{"compound": "W2Se3S", "system": "two-dimensional crystal, biaxial strain ε∥ = -1%", "method": "HSE06@PBE", "E_vac − E_CBM [eV]": 3.19}
{"compound": "GeInSbTe4", "system": "sheet", "method": "GGA-PBEsol", "remark": "doubtful", "E_vac − E_CBM [eV]": 5.06}
{"compound": "WMoS4", "system": "sheet", "method": "PBE0@PBE", "E_vac − E_CBM [eV]": 3.45}
{"compound": "copper(I) bromide", "system": "two-dimensional crystal", "method": "LDA", "E_vac − E_CBM [eV]": 3.27}
{"compound": "Sb4S3Se3", "system": "two-dimensional crystal", "method": "HSE06", "remark": "doubtful", "E_vac − E_CBM [eV]": 4.41}
{"compound": "GeSc2Te4", "system": "two-dimensional crystal", "method": "HSEsol", "E_vac − E_CBM [eV]": 4.27}
{"compound": "GST124", "system": "two-dimensional crystal, +1% uniaxial strain along the shortest lattice vector", "method": "RPBE", "E_vac − E_CBM [eV]": 3.87}
{"compound": "Sn2PtS4Se2", "system": "two-dimensional crystal, biaxial strain ε∥ = -1.6%", "method": "GGA-PBEsol", "E_vac − E_CBM [eV]": 4.79}